Be$_4$SO$_7$ (F-43m) by HSE06 → calculated E$_g$^dir 2.669 eV
Rb$_2$Li$_2$PtO$_4$ (C2/m), using the K$_2$Li$_2$PtO$_4$ cell parameters by HSE06 → calculated E$_g$^dir 3.198 eV